First-principles data

Within HSE06+SOC, free holes in AgIn2PSe2 (I-4m2) is found to have a highest power factor normalised by the relaxation time at 300 K of 9.7 ×10¹⁰ W/(m K² s), a highest power factor normalised by the relaxation time at 600 K of 33 ×10¹⁰ W/(m K² s) and a highest power factor normalised by the relaxation time at 900 K of 56 ×10¹⁰ W/(m K² s).
Within DFT-r2SCAN, SnWO4 (P21/c) (at 300 K) is found to have an a-axis phonon thermal conductivity κph of 1.3 W/mK, a κ_lat (b axis) of 2.0 W/mK and a κL,c of 1.4 W/mK.
monoclinic caesium hydrogen sulfate was studied in DFT-r2SCAN, where its Cs root mean square displacement (1D RMSD) at 0 K equals 0.050 Å, its H root mean square displacement (1D RMSD) at 0 K equals 0.129 Å, its S root mean square displacement (1D RMSD) at 0 K equals 0.053 Å and its O root mean square displacement (1D RMSD) at 0 K equals 0.079 Å.
Within DFT-r2SCAN, gadolinium disilicate (P21/c) (temp. 300 K) is found to have a force from third-order IFCs as % of that from second-order IFCs at classical thermal displacements of 13, a percentage contribution of four-phonon processes to the scattering of heat-carrying phonons of 6 and a wave-like tunneling share of κL in percent of 15.
Within r2SCAN+rVV10, MnSbSe4 (C2/m) (temp. 300 K) is found to have a phonon frequency at which cumulative κ_lat reaches 50% of the total of 48 1/cm and a phonon frequency at which cumulative κ_lat reaches 90% of the total of 98 1/cm.
CaLa2PdO6 (P21/c) was studied in DFT-r2SCAN, where its εs equals 19.7.
Free holes in ordered Mg0.5Hg0.25Cd0.25Se (I-42m) was studied in HSE06+SOC, where its highest power factor normalised by the relaxation time at 300 K with a Seebeck coefficient of magnitude no less than 100 microvolts per K equals 8.2 ×10¹⁰ W/(m K² s).
Dy2HfS5 (Pnma) (temp. 600 K) was studied in DFT-r2SCAN, where its a-axis κph within one 100 nm crystallite equals 1.1 W/mK, its grain-interior phonon thermal conductivity parallel to b at 100 nm grain size equals 1.5 W/mK and its grain-interior phonon thermal conductivity parallel to c at 100 nm grain size equals 1.5 W/mK.
Within DFT-r2SCAN, ordered CuGaSe0.5S1.5 (C2) (remark: signs depend on the cell's orientation) is found to have a second harmonic generation (SHG) coefficient d23 of 22.0 pm/V, a second harmonic generation (SHG) coefficient d14 of 15.9 pm/V, a second harmonic generation (SHG) coefficient d22 of 11.0 pm/V and a second harmonic generation (SHG) coefficient d16 of -9.24 pm/V.
yttrium platinum borocarbide (I4/mmm) was studied in DFT-r2SCAN, where its electron-phonon coupling strength equals 1.29, its partial λ of the lowest three phonon branches relative to λ_tot equals 39 %, its superconducting critical temperature Tc equals 19 K, its anisotropic Tc equals 21 K, its Tc^McMillan equals 19 K and its Allen–Dynes Tc equals 21 K. Experiment gives it a superconducting temperature of 10 K (LuNi2B2C type).
Zr4GaC2 (Cmcm) was studied in DFT-r2SCAN, where its root-mean-square displacement of carbon atoms along a at 298 K equals 0.066 Å, its root-mean-square displacement of carbon atoms along b at 298 K equals 0.069 Å and its 298 K rms displacement ⟨u_c²⟩^(1/2) of carbon atoms equals 0.069 Å.
Within HSE06+SOC, free holes in Ba2ZnTeO6 (R-3m) is found to have a 900 K Seebeck coefficient when doped to 1e+18 carriers per cubic centimeter of 813 μV K⁻¹, a 900 K Seebeck coefficient when doped to 1e+19 carriers per cubic centimeter of 614 μV K⁻¹, a 900 K Seebeck coefficient when doped to 1e+20 carriers per cubic centimeter of 416 μV K⁻¹ and a 900 K Seebeck coefficient when doped to 1e+21 carriers per cubic centimeter of 217 μV K⁻¹.